Crystal & Symmetry & Case & Functional & Result \\
\hline
Nb₂PtPd₃ & No. 25 & - & r2SCAN & longest distance from Pt to its first shell of neighbours 2.831 Å \\
CrPt & No. 51 & -3% isotropic strain within the (001) plane & r2SCAN & longest distance from Pt to its first shell of neighbours 2.793 Å; strain normal to the (001) plane 2.063 % \\
V₂Pt₃ & No. 71 & under 3 GPa pressure & r2SCAN & longest distance from Pt to its first shell of neighbours 2.786 Å; change in volume -1.115 % \\
ordered Mo₀.₅W₀.₅Pt₂ & No. 12 & -1.6% isotropic strain within the (100) plane & r2SCAN & longest distance from Pt to its first shell of neighbours 2.815 Å; strain normal to the (100) plane 1.088 % \\
Ir₇Pt & No. 42 & uniaxial strain ∥ [001]: +1.5% & r2SCAN & longest distance from Pt to its first shell of neighbours 2.771 Å; mean transverse strain -0.412 % \\
Ti3Pt3Ge2Si & Imm2 & - & r2SCAN & longest distance from Pt to its first shell of neighbours 2.612 Å \\
ordered PtSi₀.₂₅Ge₀.₇₅ & No. 6 & -2% isotropic strain within the (100) plane & r2SCAN & longest distance from Pt to its first shell of neighbours 3.119 Å; strain normal to the (100) plane 2.307 % \\
W₂Pt₄Ni₃ & No. 12 & uniaxial strain ∥ [100]: +1.2% & r2SCAN & longest distance from Pt to its first shell of neighbours 2.800 Å; mean transverse strain -0.399 % \\
Ti₂Pt₃ & No. 63 & uniaxial strain ∥ [001]: +1.6% & r2SCAN & longest distance from Pt to its first shell of neighbours 3.120 Å; mean transverse strain -0.427 % \\
La2Au2CuPt3 & Cm & +1.2% biaxial strain in the (001) plane & r2SCAN & longest distance from Pt to its first shell of neighbours 3.215 Å; strain normal to the (001) plane -1.412 % \\
TiCoPtAl & No. 51 & uniaxial strain ∥ [010]: +0.75% & r2SCAN & longest distance from Pt to its first shell of neighbours 2.860 Å; mean transverse strain -0.296 % \\
Mo2W2PdPt7 & Pmm2 & -0.75% biaxial strain in the (001) plane & r2SCAN & longest distance from Pt to its first shell of neighbours 2.832 Å; strain normal to the (001) plane 0.542 % \\
La2Pt2SiGe3 & Amm2 & -3% uniaxial strain along [001] & r2SCAN & longest distance from Pt to its first shell of neighbours 2.536 Å; mean transverse strain 1.089 % \\
Fe₃CoPt₄Ni₄ & No. 25 & - & PBEsol & longest distance from Pt to its first shell of neighbours 2.643 Å \\
B19 TiPt & No. 51 & - & r2SCAN & longest distance from Pt to its first shell of neighbours 2.940 Å \\
Pt2SnGeSe2 & P21 & -3% biaxial strain in the (001) plane & HSE06 & longest distance from Pt to its first shell of neighbours 2.652 Å; strain normal to the (001) plane 1.891 % \\
Zr2Pt2Te3Se5 & Pm & +0.8% uniaxial strain along [010] & r2SCAN+rVV10 & longest distance from Pt to its first shell of neighbours 2.639 Å; mean transverse strain -0.257 % \\
PtPdSi & No. 38 & uniaxial strain ∥ [100]: +1.5% & r2SCAN & longest distance from Pt to its first shell of neighbours 2.926 Å; mean transverse strain -0.606 % \\
Hf₃PtS₂Se₆ & No. 10 & uniaxial strain ∥ [010]: -0.5% & HSE06+D3 & longest distance from Pt to its first shell of neighbours 2.555 Å; mean transverse strain 0.090 % \\
TaPtS₄ & No. 10 & under 0.5 GPa pressure & r2SCAN+D3(BJ) & longest distance from Pt to its first shell of neighbours 2.421 Å; change in volume -1.406 % \\
TaPt₆Pb & No. 38 & -1% isotropic strain within the (100) plane & r2SCAN & longest distance from Pt to its first shell of neighbours 3.052 Å; strain normal to the (100) plane 1.170 % \\
C₁₀H₁₄O₄Pt & No. 2 & under 4 GPa pressure & HSE06+D3 & longest distance from Pt to its first shell of neighbours 1.975 Å; change in volume -16.61 % \\
WNi5PtCu5 & Cm & at 10 GPa & r2SCAN & longest distance from Pt to its first shell of neighbours 2.601 Å; change in volume -4.225 % \\
ordered PtSe₁.₈Te₀.₂ & No. 8 & uniaxial strain ∥ [001]: -1.2% & r2SCAN+D3(BJ) & longest distance from Pt to its first shell of neighbours 2.646 Å; mean transverse strain 0.447 % \\
NbPtS₂Se₂ & No. 6 & under 2 GPa pressure & r2SCAN+D3(BJ) & longest distance from Pt to its first shell of neighbours 2.577 Å; change in volume -4.822 % \\
NbPt₂S₄Se₂ & No. 12 & under 1.5 GPa pressure & r2SCAN+D3(BJ) & longest distance from Pt to its first shell of neighbours 2.550 Å; change in volume -3.607 % \\
HfTa₂Pt₂S₁₀ & No. 12 & +1.5% isotropic strain within the (001) plane & r2SCAN+D3(BJ) & longest distance from Pt to its first shell of neighbours 2.412 Å; strain normal to the (001) plane -1.397 % \\